Simulation summary

| compound | symmetry | functional | electron mass (along c) [m_e] | electron mass (along b) [m_e] | electron mass (normal to the bc plane) [m_e] |
|---|---|---|---|---|---|
| AsSe6IF6 | P2/c | r2SCAN+rVV10 | 0.45 | 4.6 | 7.9 |